DFT results

rutile GeO2 in P42/mnm, #136, H(i)× center, supercell of 24 atoms, under germanium-rich conditions by DFT-PBEsol => defect formation enthalpy ΔH_f 1.61 eV
wurtzite GaP in P63mc, #186, V(Ga)× center, supercell of 36 atoms, under gallium-rich conditions by revPBE+D3(BJ) (remark: doubtful: it includes the strain energy of another functional's geometry) => defect formation enthalpy ΔH_f 4.63 eV
Pb6SSe3Te2 in P3m1, #156, Cu(i)× center, pure-element reservoirs, 48-atom supercell by SevenNet-0 (machine-learned potential) => defect formation enthalpy ΔH_f 0.50 eV
TaTiC2 in R-3m, #166, V(Ti)× center, pure-element reservoirs, 28-atom supercell by MACE-MPA-0 (machine-learned potential) => defect formation enthalpy ΔH_f 6.15 eV
NbZrSrBaO6 in F-43m, #216, Zr(Sr)× center, pure-element reservoirs, 40-atom supercell by optB88-vdW (remark: doubtful: it includes the strain energy of another functional's geometry) => defect formation enthalpy ΔH_f 5.61 eV
ordered In0.5Ga0.5As in P3m1, #156, Ga(In)× center, pure-element reservoirs, 36-atom supercell by DFT-r2SCAN (remark: doubtful: it includes the strain energy of another functional's geometry) => defect formation enthalpy ΔH_f -0.24 eV
kieserite-type MgH2SeO5, Mg(Se)× center, pure-element reservoirs, 36-atom supercell by DFT-PBE => defect formation enthalpy ΔH_f 4.14 eV
YScGaN3 in P3m1, neutral N vacancy (next to 3 Ga and 3 Y), under -3% of biaxial strain in the (0001) plane, 24-atom cell, from the pure elements by PET-OMat-S (machine-learned potential) => defect formation enthalpy ΔH_f 2.57 eV
TiTaAl6 in Cmmm, neutral Al vacancy (site 1 of 3), 32-atom cell, from the pure elements by MACE-MPA-0 (machine-learned potential) => defect formation enthalpy ΔH_f 2.04 eV
BeSe in P63mc, #186, Be(i)× center, -3% biaxial (0001) strain, 36-atom supercell, Se-rich conditions by MACE-MPA-0+D3(BJ) (machine-learned potential) => defect formation enthalpy ΔH_f 3.59 eV
ordered Ge1.5Si1.5N4 in Pm, #6, V(N)× center (site 3 of 8), pure-element reservoirs, 28-atom supercell by DFT-PBEsol (remark: doubtful) => defect formation enthalpy ΔH_f 3.33 eV
ZnMg2PAs in P3m1, #156, As(Zn)× center, pure-element reservoirs, 30-atom supercell by PET-OMat-S+D3(BJ) (machine-learned potential) => defect formation enthalpy ΔH_f 1.76 eV
Zn5CdS6 in P3m1, #156, V(Zn)× center (site 3 of 5), pure-element reservoirs, 48-atom supercell by DFT (LDA) (remark: doubtful: it includes the strain energy of another functional's geometry) => defect formation enthalpy ΔH_f 4.12 eV
HfGeTe4 in Cmc21, #36, Ge(i)× center, pure-element reservoirs, 36-atom supercell by DFT-PBE (remark: doubtful: it includes the strain energy of another functional's geometry) => defect formation enthalpy ΔH_f 2.51 eV
TaMoS2Se2 in P3m1, neutral Ta vacancy, 24-atom cell, from the pure elements by PBE+D3(BJ) => defect formation enthalpy ΔH_f 4.38 eV
Pb2ZrTiO6 in I4mm, neutral Zr interstitial, 30-atom cell, from the pure elements by DFT-r2SCAN (remark: doubtful: it includes the strain energy of another functional's geometry) => defect formation enthalpy ΔH_f 0.59 eV
NbW2MoS8 in Pmm2, neutral S-on-W antisite (site 1 of 2), 24-atom cell, from the pure elements by PBE+D3(BJ) => defect formation enthalpy ΔH_f 4.58 eV
rutile MoO2 in P42/mnm, neutral H interstitial, 24-atom cell, O-rich by DFT-PBE (remark: doubtful) => defect formation enthalpy ΔH_f 2.18 eV
InBiSe3, V(In)× center in a sheet, pure-element reservoirs, 35-atom supercell by DFT-PBEsol => defect formation enthalpy ΔH_f 4.22 eV
AlGa2N3 in P3m1, #156, V(Ga)× center (site 3 of 4), pure-element reservoirs, 36-atom supercell by MACE-MPA-0+D3(BJ) (machine-learned potential) => defect formation enthalpy ΔH_f 7.04 eV
As2Se3 in C2/m, #12, Se(As)× center (3-fold site), supercell of 30 atoms, under selenium-rich conditions by PET-OMat-S (machine-learned potential) (remark: doubtful: it includes the strain energy of another functional's geometry) => defect formation enthalpy ΔH_f 0.86 eV
GaAlIn2O6 in R3, #146, Ga(In)× center (site 1 of 2), pure-element reservoirs, 40-atom supercell by PBEsol+D3 (remark: doubtful: it includes the strain energy of another functional's geometry) => defect formation enthalpy ΔH_f -0.56 eV
ReMoS4, V(S)× center (next to 1 Mo and 2 Re) in a sheet, pure-element reservoirs, 36-atom supercell by DFT-r2SCAN (remark: doubtful: it includes the strain energy of another functional's geometry) => defect formation enthalpy ΔH_f 0.60 eV
SnIn2Ag4Sb in Pmm2, #25, V(Sn)× center, pure-element reservoirs, 32-atom supercell by MACE-MPA-0 (machine-learned potential) => defect formation enthalpy ΔH_f 0.15 eV